Calculated properties

Q: What does PBEsol on HSE06 bands+SOC give for rhombohedral N2 Si1 Zn1 (space group R3m) (remark: doubtful)?
A: The μ$_{h}$,c (300 K) is 11.58 cm²/(V s) and the hole mobility perpendicular to the strained plane at 300 K is 11.58 cm²/(V s).